First-principles data

Compound & Space group & Theory & Remark & ΔH$_f$ [eV atom⁻¹] \\
\hline
Ni2SnSb & R-3m & r2SCAN & doubtful: it relaxed to a cell whose proportions differ from the given one's by over 8% & 0.12 \\
CsRb$_2$InBr$_2$Cl$_2$ & P2/m & HSE06 & - & -1.67 \\
GeSi$_3$ & C2/m & HSE06 & - & 0.01 \\
Ba2CaPbS4 & P2/m & PET-OMat-S (machine-learned potential) & - & -1.69 \\